Ta3VCr7Al in P3m1, trigonal was studied in r²SCAN, where its average Bader volume of Ta equals 15.7 Å^3, its average Bader volume of V equals 11.8 Å^3, its average Bader volume of Cr equals 13.3 Å^3 and its average Bader volume of Al equals 10.7 Å^3.

Sc5MnIr6 in Immm, orthorhombic was studied in r²SCAN, where its logarithmic derivative of the magnetic moment with respect to volume equals 0.50 and its inverse volume compressibility equals 183 GPa.